[LAK] O vacancy in a stack of monoclinic HfO₂(001) sandwiched between Ti₃AlC(001) electrodes, 9.3 Å from the electrode's outer plane at interface 2, in the monoclinic HfO2, at a site bonded to 4 Hf, 7.5×10¹³ per cm² (remark: one site in one model): charge state at the electrode's Fermi level = 0.00 e, number of Bader electrons that the electrode gains from the defect = -0.01